Calculated properties

hexagonal Li-Re-Ru-Ir compound Li2ReRu2Ir3 (space group P-6m2, #187) / r²SCAN / minimum eigenvalue of the electron-phonon resistivity tensor ρe-ph at 300 K 11.58 μΩ-cm / electrical resistivity anisotropy ratio (max/min) 18.51 / Ziman resistivity ρe-ph at T = 77 K (r²SCAN) 2.52 μΩ-cm / temperature coefficient of the phonon-limited resistivity at 300 K in r2SCAN 0.365 % per K / τ_Drude (300 K, r2SCAN) 7.2 fs / r2SCAN plasma frequency 6.33 eV
Ca2Pd3Al (space group R-3m) / r²SCAN / minimum eigenvalue of the electron-phonon resistivity tensor ρe-ph at 300 K 9.81 μΩ-cm / electrical resistivity anisotropy ratio (max/min) 1.97 / Ziman resistivity ρe-ph at T = 77 K (r²SCAN) 2.36 μΩ-cm / temperature coefficient of the phonon-limited resistivity at 300 K in r2SCAN 0.363 % per K / τ_Drude (300 K, r2SCAN) 16.7 fs / r2SCAN plasma frequency 4.47 eV
NaLaGe4 (space group P-3m1) / GGA-PBEsol / minimum eigenvalue of the electron-phonon resistivity tensor ρe-ph at 300 K 40.24 μΩ-cm / electrical resistivity anisotropy ratio (max/min) 4.13 / resistivity due to phonon scattering at 77 K, calculated with Ziman's formula 9.32 μΩ-cm / temperature coefficient of the phonon-limited resistivity at 300 K 0.36 % per K / Drude relaxation time at 300 K 33.5 fs / ħω_p (PBEsol) 1.65 eV
Y3PbN (space group Pm-3m) / GGA-PBEsol / minimum eigenvalue of the electron-phonon resistivity tensor ρe-ph at 300 K 36.58 μΩ-cm / electrical resistivity anisotropy ratio (max/min) 1.00 / resistivity due to phonon scattering at 77 K, calculated with Ziman's formula 6.24 μΩ-cm / temperature coefficient of the phonon-limited resistivity at 300 K 0.37 % per K / Drude relaxation time at 300 K 8.2 fs / ħω_p (PBEsol) 4.03 eV
tetragonal lithium copper sulfide LiCu2S2 (space group P-4m2, #115) / GGA-PBEsol / minimum eigenvalue of the electron-phonon resistivity tensor ρe-ph at 300 K 27.31 μΩ-cm / electrical resistivity anisotropy ratio (max/min) 8.56 / resistivity due to phonon scattering at 77 K, calculated with Ziman's formula 5.00 μΩ-cm / temperature coefficient of the phonon-limited resistivity at 300 K 0.38 % per K / Drude relaxation time at 300 K 18.5 fs / ħω_p (PBEsol) 2.61 eV
CrB-type CaSi / r²SCAN / minimum eigenvalue of the electron-phonon resistivity tensor ρe-ph at 300 K 23.73 μΩ-cm / electrical resistivity anisotropy ratio (max/min) 2.90 / Ziman resistivity ρe-ph at T = 77 K (r²SCAN) 3.75 μΩ-cm / temperature coefficient of the phonon-limited resistivity at 300 K in r2SCAN 0.39 % per K / τ_Drude (300 K, r2SCAN) 18.2 fs / r2SCAN plasma frequency 2.70 eV
Ca3Cd4 (space group I4/mmm) / GGA-PBEsol / minimum eigenvalue of the electron-phonon resistivity tensor ρe-ph at 300 K 14.26 μΩ-cm / electrical resistivity anisotropy ratio (max/min) 1.33 / resistivity due to phonon scattering at 77 K, calculated with Ziman's formula 3.35 μΩ-cm / temperature coefficient of the phonon-limited resistivity at 300 K 0.34 % per K / Drude relaxation time at 300 K 12.1 fs / ħω_p (PBEsol) 5.10 eV
CsCl-type MgAg / GGA-PBEsol / minimum eigenvalue of the electron-phonon resistivity tensor ρe-ph at 300 K 3.74 μΩ-cm / electrical resistivity anisotropy ratio (max/min) 1.00 / resistivity due to phonon scattering at 77 K, calculated with Ziman's formula 0.73 μΩ-cm / temperature coefficient of the phonon-limited resistivity at 300 K 0.35 % per K / Drude relaxation time at 300 K 18.1 fs / ħω_p (PBEsol) 8.52 eV
hexagonal yttrium niobium boride YNbB4 (space group P6/mmm, #191) / GGA-PBEsol / minimum eigenvalue of the electron-phonon resistivity tensor ρe-ph at 300 K 6.37 μΩ-cm / electrical resistivity anisotropy ratio (max/min) 2.14 / resistivity due to phonon scattering at 77 K, calculated with Ziman's formula 0.41 μΩ-cm / temperature coefficient of the phonon-limited resistivity at 300 K 0.519 % per K / Drude relaxation time at 300 K 32.1 fs / ħω_p (PBEsol) 4.43 eV
orthorhombic Th-Pd-Ga compound ThPdGa2 (space group Cmcm, #63) / GGA-PBEsol / minimum eigenvalue of the electron-phonon resistivity tensor ρe-ph at 300 K 20.85 μΩ-cm / electrical resistivity anisotropy ratio (max/min) 1.20 / resistivity due to phonon scattering at 77 K, calculated with Ziman's formula 4.25 μΩ-cm / temperature coefficient of the phonon-limited resistivity at 300 K 0.35 % per K / Drude relaxation time at 300 K 22.4 fs / ħω_p (PBEsol) 3.10 eV
trigonal yttrium gallium iodide Y2GaI2 (space group P-3m1, #164) / GGA-PBEsol / minimum eigenvalue of the electron-phonon resistivity tensor ρe-ph at 300 K 56.59 μΩ-cm / electrical resistivity anisotropy ratio (max/min) 30.84 / resistivity due to phonon scattering at 77 K, calculated with Ziman's formula 16.76 μΩ-cm / temperature coefficient of the phonon-limited resistivity at 300 K 0.35 % per K / Drude relaxation time at 300 K 10.8 fs / ħω_p (PBEsol) 2.33 eV
tetragonal cesium palladium thallium telluride CsPd5TlTe2 (space group P4/mmm, #123) / r²SCAN / minimum eigenvalue of the electron-phonon resistivity tensor ρe-ph at 300 K 26.07 μΩ-cm / electrical resistivity anisotropy ratio (max/min) 152.08 / Ziman resistivity ρe-ph at T = 77 K (r²SCAN) 7.88 μΩ-cm / temperature coefficient of the phonon-limited resistivity at 300 K in r2SCAN 0.346 % per K / τ_Drude (300 K, r2SCAN) 12.9 fs / r2SCAN plasma frequency 3.12 eV
CaCu5-type SrCu5 (space group P6/mmm) / r²SCAN / minimum eigenvalue of the electron-phonon resistivity tensor ρe-ph at 300 K 6.75 μΩ-cm
rhombohedral palladium cadmium lead sulfide Pd3CdPbS2 (space group R-3m, #166) / GGA-PBEsol / minimum eigenvalue of the electron-phonon resistivity tensor ρe-ph at 300 K 36.16 μΩ-cm / electrical resistivity anisotropy ratio (max/min) 1.07 / resistivity due to phonon scattering at 77 K, calculated with Ziman's formula 7.60 μΩ-cm / temperature coefficient of the phonon-limited resistivity at 300 K 0.35 % per K / Drude relaxation time at 300 K 15.4 fs / ħω_p (PBEsol) 2.93 eV
LiMgPdAl (space group F-43m) / GGA-PBEsol / minimum eigenvalue of the electron-phonon resistivity tensor ρe-ph at 300 K 5.47 μΩ-cm / electrical resistivity anisotropy ratio (max/min) 1.00 / resistivity due to phonon scattering at 77 K, calculated with Ziman's formula 0.72 μΩ-cm / temperature coefficient of the phonon-limited resistivity at 300 K 0.39 % per K / Drude relaxation time at 300 K 15.7 fs / ħω_p (PBEsol) 7.55 eV
tetragonal TiSiAs (space group P4/nmm, #129) / GGA-PBEsol / minimum eigenvalue of the electron-phonon resistivity tensor ρe-ph at 300 K 14.47 μΩ-cm / electrical resistivity anisotropy ratio (max/min) 4.38 / resistivity due to phonon scattering at 77 K, calculated with Ziman's formula 2.15 μΩ-cm / temperature coefficient of the phonon-limited resistivity at 300 K 0.39 % per K / Drude relaxation time at 300 K 11.9 fs / ħω_p (PBEsol) 4.59 eV
BaPd3Zn2 (space group P6/mmm) / GGA-PBEsol / minimum eigenvalue of the electron-phonon resistivity tensor ρe-ph at 300 K 4.64 μΩ-cm / electrical resistivity anisotropy ratio (max/min) 4.04 / resistivity due to phonon scattering at 77 K, calculated with Ziman's formula 1.79 μΩ-cm / temperature coefficient of the phonon-limited resistivity at 300 K 0.349 % per K / Drude relaxation time at 300 K 22.1 fs / ħω_p (PBEsol) 4.88 eV
CaZn2Al2 (space group I4/mmm) / GGA-PBEsol / minimum eigenvalue of the electron-phonon resistivity tensor ρe-ph at 300 K 7.74 μΩ-cm / electrical resistivity anisotropy ratio (max/min) 1.26 / resistivity of a square wire of width 8 nm at 300 K 20.0 μΩ-cm
tetragonal La-Zn-Ga compound LaZn2Ga2 (space group I4/mmm, #139) / GGA-PBEsol / minimum eigenvalue of the electron-phonon resistivity tensor ρe-ph at 300 K 13.77 μΩ-cm / electrical resistivity anisotropy ratio (max/min) 1.75 / resistivity due to phonon scattering at 77 K, calculated with Ziman's formula 3.08 μΩ-cm / temperature coefficient of the phonon-limited resistivity at 300 K 0.35 % per K / Drude relaxation time at 300 K 10.6 fs / ħω_p (PBEsol) 5.35 eV
cubic perovskite BaNbO3 (space group Pm-3m) / GGA-PBEsol / minimum eigenvalue of the electron-phonon resistivity tensor ρe-ph at 300 K 8.47 μΩ-cm / electrical resistivity anisotropy ratio (max/min) 1.00 / resistivity due to phonon scattering at 77 K, calculated with Ziman's formula 0.47 μΩ-cm / temperature coefficient of the phonon-limited resistivity at 300 K 0.50 % per K / Drude relaxation time at 300 K 25.4 fs / ħω_p (PBEsol) 4.77 eV
tetragonal Sc-Ag compound ScAg2 (space group I4/mmm, #139) / GGA-PBEsol / minimum eigenvalue of the electron-phonon resistivity tensor ρe-ph at 300 K 9.01 μΩ-cm / electrical resistivity anisotropy ratio (max/min) 1.09 / resistivity due to phonon scattering at 77 K, calculated with Ziman's formula 1.55 μΩ-cm / temperature coefficient of the phonon-limited resistivity at 300 K 0.36 % per K / Drude relaxation time at 300 K 27.6 fs / ħω_p (PBEsol) 4.37 eV
tetragonal lithium nickel hydride LiNiH2 (space group P4/mmm, #123) / r²SCAN / minimum eigenvalue of the electron-phonon resistivity tensor ρe-ph at 300 K 4.43 μΩ-cm / electrical resistivity anisotropy ratio (max/min) 3.50 / Ziman resistivity ρe-ph at T = 77 K (r²SCAN) 0.22 μΩ-cm / temperature coefficient of the phonon-limited resistivity at 300 K in r2SCAN 0.556 % per K / τ_Drude (300 K, r2SCAN) 24.5 fs / r2SCAN plasma frequency 5.86 eV
tetragonal LaIr2GeSi (space group I4mm, #107) / r²SCAN / minimum eigenvalue of the electron-phonon resistivity tensor ρe-ph at 300 K 9.63 μΩ-cm / electrical resistivity anisotropy ratio (max/min) 3.02 / Ziman resistivity ρe-ph at T = 77 K (r²SCAN) 2.79 μΩ-cm / temperature coefficient of the phonon-limited resistivity at 300 K in r2SCAN 0.37 % per K / τ_Drude (300 K, r2SCAN) 17.0 fs / r2SCAN plasma frequency 4.08 eV
trigonal Pt-Au-Sn compound PtAuSn2 (space group P-3m1, #164) / r²SCAN / minimum eigenvalue of the electron-phonon resistivity tensor ρe-ph at 300 K 16.84 μΩ-cm / electrical resistivity anisotropy ratio (max/min) 1.77 / Ziman resistivity ρe-ph at T = 77 K (r²SCAN) 4.41 μΩ-cm / temperature coefficient of the phonon-limited resistivity at 300 K in r2SCAN 0.34 % per K / τ_Drude (300 K, r2SCAN) 6.0 fs / r2SCAN plasma frequency 6.44 eV
cubic zirconium ruthenium carbide ZrRu3C (space group Pm-3m, #221) / GGA-PBEsol / minimum eigenvalue of the electron-phonon resistivity tensor ρe-ph at 300 K 10.21 μΩ-cm / electrical resistivity anisotropy ratio (max/min) 1.00 / resistivity due to phonon scattering at 77 K, calculated with Ziman's formula 1.17 μΩ-cm / temperature coefficient of the phonon-limited resistivity at 300 K 0.38 % per K / Drude relaxation time at 300 K 26.0 fs / ħω_p (PBEsol) 4.30 eV
tetragonal lithium lanthanum antimonide LiLaSb2 (space group I4/mmm, #139) / GGA-PBEsol / minimum eigenvalue of the electron-phonon resistivity tensor ρe-ph at 300 K 25.64 μΩ-cm / electrical resistivity anisotropy ratio (max/min) 11.99 / resistivity due to phonon scattering at 77 K, calculated with Ziman's formula 7.43 μΩ-cm / temperature coefficient of the phonon-limited resistivity at 300 K 0.348 % per K / Drude relaxation time at 300 K 11.0 fs / ħω_p (PBEsol) 3.47 eV
C15 CaPd2 (space group Fd-3m) / GGA-PBEsol / minimum eigenvalue of the electron-phonon resistivity tensor ρe-ph at 300 K 18.09 μΩ-cm / electrical resistivity anisotropy ratio (max/min) 1.00 / resistivity due to phonon scattering at 77 K, calculated with Ziman's formula 3.53 μΩ-cm / temperature coefficient of the phonon-limited resistivity at 300 K 0.35 % per K / Drude relaxation time at 300 K 16.4 fs / ħω_p (PBEsol) 4.07 eV
orthorhombic ThB2C (space group Pmma, #51) / GGA-PBEsol / minimum eigenvalue of the electron-phonon resistivity tensor ρe-ph at 300 K 12.79 μΩ-cm / electrical resistivity anisotropy ratio (max/min) 1.46 / resistivity due to phonon scattering at 77 K, calculated with Ziman's formula 1.14 μΩ-cm / temperature coefficient of the phonon-limited resistivity at 300 K 0.50 % per K / Drude relaxation time at 300 K 22.2 fs / ħω_p (PBEsol) 3.74 eV
tetragonal lanthanum gold silicide LaAu2Si2 (space group I4/mmm, #139) / GGA-PBEsol / minimum eigenvalue of the electron-phonon resistivity tensor ρe-ph at 300 K 13.88 μΩ-cm / electrical resistivity anisotropy ratio (max/min) 1.22 / resistivity due to phonon scattering at 77 K, calculated with Ziman's formula 2.88 μΩ-cm / temperature coefficient of the phonon-limited resistivity at 300 K 0.36 % per K / Drude relaxation time at 300 K 13.4 fs / ħω_p (PBEsol) 4.82 eV
tetragonal Pt-Au compound PtAu (space group P4/mmm, #123) / r²SCAN / minimum eigenvalue of the electron-phonon resistivity tensor ρe-ph at 300 K 5.21 μΩ-cm / electrical resistivity anisotropy ratio (max/min) 1.06 / Ziman resistivity ρe-ph at T = 77 K (r²SCAN) 1.13 μΩ-cm / temperature coefficient of the phonon-limited resistivity at 300 K in r2SCAN 0.343 % per K / τ_Drude (300 K, r2SCAN) 18.4 fs / r2SCAN plasma frequency 7.08 eV
Th2Sb3Se (space group P4mm) / GGA-PBEsol / minimum eigenvalue of the electron-phonon resistivity tensor ρe-ph at 300 K 11.14 μΩ-cm / electrical resistivity anisotropy ratio (max/min) 33.68 / resistivity due to phonon scattering at 77 K, calculated with Ziman's formula 3.09 μΩ-cm / temperature coefficient of the phonon-limited resistivity at 300 K 0.35 % per K / Drude relaxation time at 300 K 14.3 fs / ħω_p (PBEsol) 4.56 eV
tetragonal osmium aluminum silicide Os2Al2Si (space group I4/mmm, #139) / GGA-PBEsol / minimum eigenvalue of the electron-phonon resistivity tensor ρe-ph at 300 K 30.47 μΩ-cm / electrical resistivity anisotropy ratio (max/min) 1.58 / resistivity due to phonon scattering at 77 K, calculated with Ziman's formula 8.25 μΩ-cm / temperature coefficient of the phonon-limited resistivity at 300 K 0.35 % per K / Drude relaxation time at 300 K 27.3 fs / ħω_p (PBEsol) 2.11 eV